When thermal AB-cycle ALD of NiSi2 (A = Ni(CO)4, B = SiH3N(CH3)2) on Si-terminated NiSi2(111) (doses: 10 Pa for 2 s then 100 Pa for 10 s, with 5 s purges) is calculated with a mean-field microkinetic model on rev-vdW-DF2 (worse than guessing on published processes) (remark: this model missed its lab check; growth from the precursor alone may be false; the model has no sink for the precursor's carbon, so any that stays limits growth; no sign that the precursor is stable; rests on which adsorbates are assumed to crowd each other), the upper bound of the ALD temperature window, 50–400 °C scan is 275 °C.